DFT results

| compound | space group | system | theory | remark | maximum potential energy along the trajectory relative to the perfect crystal [eV] |
|---|---|---|---|---|---|
| cubic Si | Fd-3m | recoiling Si atom, PKA coordinated by 4 Si, 144-atom supercell, 0 K, recoil direction [-1 -0.52 -0.09], 43° from the direction to a bonded neighbor, impact parameter 1.2 Å with the Si atom 3.7 Å ahead, single trajectory, PKA energy 35.7 eV | r²SCAN | not checked against measurements | 25.71 |